First-principles data

r2SCAN+rVV10 run on β-Si3N4(10-10) functionalized with NH2 at 4.5/nm² and NH at 4.5/nm², band of the Si-N stretch of NH2 bonded to Si (2 modes per cell) at the reacting site after the step N-H* + Hf(NMe2)4 → N-Hf(NMe2)3* + HNMe2, cell covering 1.3 square nanometres (remark: such values missed their lab check in r2SCAN+rVV10; the product may have lower forms) finished: harmonic vibrational frequency of the band's lowest mode = 808 cm-1, ω_harm (highest mode of the band) = 818 cm-1, harmonic frequency ω seen with the IR field perpendicular to the surface plane = 816 cm-1, band position (harmonic, electric vector parallel to the surface) = 809 cm-1